Computed values

Q: What does rev-vdW-DF2 give for an ordered monolayer of the sulfonic acid C8H18O3S (R-SO3H → RSO3* + ½ H2, R = octyl) on pristine (111) facet of Al (packing density 4.15 molecules/nm², 2 per supercell) (remark: this kind of calculation missed its lab check; such changes were mostly too negative; a thicker slab binds a little more weakly)?
A: The coating-induced work function change is -0.84 eV.